Calculated properties

r2SCAN+rVV10 run on triclinic Co2Cs8I3Se6 (No. 1) finished: volume = 40 Å³ per atom